atomic Cl adsorbed on α-cristobalite SiO2(101) with 4.9 NH2 per nm², coverage of 0.61 × 10¹⁴ cm⁻² by RPBE-D3//r²SCAN+rVV10 (remark: not checked against measurements; the surface is metastable, as it has a lower form) -> binding energy to the surface (negative if bound) -0.93 eV, E_ads (vs. ½ Cl2) 0.36 eV